| crystal | symmetry | system | method | mean distance to the nearest neighbour [Å] | distance between the film's outermost nuclei [Å] | shortest distance between two atoms [Å] |
|---|---|---|---|---|---|---|
| (10-10) Zr<sub>2</sub>HfN<sub>3</sub> surface | P-3m1 | 11.1 Å film | DFT (PBEsol) | 2.164 | 9.800 | 2.018 |
| Ca2CuO3 | Immm | (010) surface, 5.7 Å film | DFT (PBEsol) | 2.042 | 3.897 | 1.884 |
| (110) NiCs<sub>2</sub>O<sub>2</sub> surface | I4/mmm | 12.3 Å film | DFT (PBEsol) | 2.203 | 9.246 | 1.683 |
| (110) L10 GaTi surface | P4/mmm | 21.6 Å film | DFT (PBEsol) | 2.768 | 19.83 | 2.733 |